4H-SiC, complex formed by a vanadium-for-silicon substitution and an interstitial fluorine atom, 4H polytype, charge -2, spin 1, on the hexagonal site of Si, about Cs symmetry, nucleus: Si with 4 C at 1.81 to 1.91 Å, 3.1 Å from the atom with the most spin, mean of 2 alike | PBEsol on HSE06 geometries (remark: the isotropic part lacks core polarization) | isotropic ²⁹Si hyperfine coupling a: -11.7 MHz | axial ²⁹Si hyperfine coupling b (A∥ = a + 2b): -0.57 MHz
diamond cubic Si, complex formed by indium at a substitutional site and tellurium at a substitutional site, charge 0, spin 1/2, about C3v symmetry, nucleus: Si with 4 Si at 2.36 Å, 4.48 Å from the atom with the most spin, mean of 3 alike | r²SCAN on HSE06 geometries (remark: the cell is far too small for this state; the isotropic part lacks core polarization) | isotropic ²⁹Si hyperfine coupling a: -21.6 MHz | axial ²⁹Si hyperfine coupling b (A∥ = a + 2b): 0.07 MHz